## La₄As₃S in #65
r2SCAN meta-GGA results
calculated band gap: 0.0 eV

## Pr₂CdO₂ in #139
r²SCAN, with independent particles results
film's extinction coefficient k at 365 nm: 0.54
film's refractive index n at 365 nm: 2.09

## RhSnS in P21/c
a photodiode's simulation (drift-diffusion, with HSE06's gap and carriers and r²SCAN+rVV10's spectrum) results
photodiode bandwidth: 8.98 GHz
bandwidth-efficiency product: 8.98 GHz
saturation current density: 977.8 A/cm²
quantum efficiency at 980 nm: 100 %

## Mn₃Co₄Ge₆ in #35
r²SCAN, for the best-conducting or the mean polarisation results
remark: above a zero of ε1 at 0.37 eV that is too damped to count
energy of the lowest plasmon for the best-conducting or the mean polarisation: 19.07 eV

## Ba3Au2Sn3 in Cmcm, (130) surface
r2SCAN meta-GGA results
work function: 3.1 eV

## (001) Ba₅Nb₂O₁₀ surface in #36
r2SCAN meta-GGA results
surface energy: 0.6 J/m2

## beta-FeSi₂
G₀W₀@r²SCAN results
calculated least direct gap by G0W0 with spin-orbit coupling: 1.20 eV
calculated excess of the least direct gap over the band gap by G0W0 with spin-orbit coupling: 0.01 eV

## Y3Ag3Al8 in Immm
r2SCAN meta-GGA results
net magnetic moment: 0.0 μB/atom

## Sn₂SiSe₆ in #15
r²SCAN's bands fitted to HSE06's (with spin-orbit coupling) results
band gap of the bands used, in HSE06 with spin-orbit coupling: 2.02 eV

## WRh₅ in #189
r2SCAN meta-GGA results
resistivity times mean free path: 7.9 10⁻¹⁶ Ω m²
resistivity times mean free path, along the best axis: 5.3 10⁻¹⁶ Ω m²
resistivity times mean free path, along the worst axis: 10.5 10⁻¹⁶ Ω m²
spin polarisation of the current, negative for the minority spin: 0.00 %

## V₆MnGa in #200
r2SCAN meta-GGA results
share of the positive part of the expansion at 300 K that modes with a negative Grüneisen parameter cancel, by r2SCAN: 0.00 %
mean linear thermal expansion at 300 K in the full quasi-harmonic approximation by r2SCAN: 8.3 10⁻⁶/K

## Ho₂ZnSb₄ in #115
r2SCAN meta-GGA results
coherence length without defects in r2SCAN: 3322 nm
London penetration depth without defects in r2SCAN: 49 nm
product of λ and the phonons' mean square energy in r2SCAN: 65 meV²
logarithmic mean energy of the phonons that couple in r2SCAN: 9.9 meV

## SrPt₃O₆ in #65
HSE06 hybrid DFT results
calculated band gap: 1.0 eV

## KNb₃O₈ in #63
DD-RSH-CAM with spin-orbit coupling results
calculated band gap: 5.7 eV
experiment: optical gap 3.06 eV (solid-state synthesis, photocatalyst powder)

## MgHg12 in Im-3
r2SCAN meta-GGA results
volume: 25 Å³/atom

## Ag3P11 in Cm
r2SCAN meta-GGA results
lattice thermal conductivity in its best direction at 300 K by the Boltzmann equation in r2SCAN: 2.25 W/(m K)